Task: estimate the DFT-r2SCAN result for PbSnMgTe3 [No. 15] (C2-type order, 71% pairs of dissimilar atoms) (remark: doubtful: a label or description may not fit the structure that was computed).
Answer: strong optical absorption onset E_onset at 10 μm⁻¹ 1.221 eV, reflectivity at 589 nm 55.96 %, index of refraction at 589 nm 4.643, 589 nm extinction coefficient 3.214, index of refraction at 193 nm 1.418 and 193 nm extinction coefficient 2.000

Task: estimate the B3PW91 result for stillwellite-type lead borophosphate (+2.4% (10-10) biaxial strain, out-of-plane dimension fixed).
Answer: strong optical absorption onset E_onset at 10 μm⁻¹ 6.587 eV, reflectivity at 589 nm 7.886 %, index of refraction at 589 nm 1.781, 589 nm extinction coefficient 0.000, index of refraction at 193 nm 2.287 and 193 nm extinction coefficient 0.102